Simulation summary

Task: estimate the HSE06 ΔSCF on r²SCAN+rVV10 geometries result for a Hf atom (in C8H25HfN4; bonded to 4 N, and to O and N of the surface) of reacted Hf(NMe2)4 (turned into C8H25HfN4 (with H from the slab, on N and O)) on aminated (001) surface of monoclinic HfO₂ with 3.8 bridging NH₂ and 3.8 bridging OH groups per nm² (coverage 0.95 × 10¹⁴ cm⁻²) (remark: its lab check passed, but had no case like this; the surface is metastable, as it has a lower form; its calibration, in a metal, may not carry over; other products may be lower; less sure for a transition metal in a compound).
Answer: Hf 4f7/2 BE (vs. E_vac of the adsorbate-free surface, one-point calibration to experiment) 20.00 eV